{"formula": "(101)-oriented α-cristobalite SiO2 with a single-silanol surface concentration of 4.9 × 10¹⁴ cm⁻²", "case": "surface O atom (bonded to Si, and to Hf of the adsorbate; 0.4 Å below the adsorbate-free surface's top heavy atom) beside the adsorbed product of the step O-Hf(C5H5)(NMe2)2* + H2O → O-Hf(NMe2)2(OH)* + CpH (earlier: HfCp(NMe2)3 binds at O-H and loses NMe2 as HNMe2), adsorbed at an areal density of 0.61/nm²", "xc": "PBEsol ΔSCF on r2SCAN+rVV10 geometries", "remark": "its lab check passed, but had no case like this; the product may have lower forms", "O 1s core-level binding energy (CLBE, from the surface's pre-adsorption vacuum level, aligned to one measured peak) [eV]": 536.97, "E_B(O 1s) − E_B(substrate O 1s) [eV]": -0.97}
{"formula": "hydroxylated monoclinic HfO2(001), with 7.6 bridging OH per nm²", "case": "surface O atom (bonded to 2 Hf, and to Sn of the adsorbate; 0.6 Å below the adsorbate-free surface's top heavy atom; one of 2 alike) beside the adsorbed product of the step O-H* + Sn(NMe2)4 → O-Sn(NMe2)3* + HNMe2, coverage 0.95 per nm²", "xc": "HSE06 ΔSCF on r2SCAN+rVV10 geometries", "remark": "its lab check passed, but had no case like this; the product may have lower forms", "O 1s core-level binding energy (CLBE, from the surface's pre-adsorption vacuum level, aligned to one measured peak) [eV]": 534.91, "E_B(O 1s) − E_B(substrate O 1s) [eV]": -0.41}
{"formula": "bare alpha-Al2O3 (0001)", "case": "surface O atom (bonded to 5 Al; 2.2 Å below the adsorbate-free surface's top heavy atom; one of 3 alike) beside intact adsorbed hexafluorobutadiene, adsorbed at an areal density of 0.73/nm²", "xc": "PBEsol ΔSCF on r2SCAN+rVV10 geometries", "remark": "its lab check passed, but had no case like this", "O 1s core-level binding energy (CLBE, from the surface's pre-adsorption vacuum level, aligned to one measured peak) [eV]": 535.93, "E_B(O 1s) − E_B(substrate O 1s) [eV]": 0.46}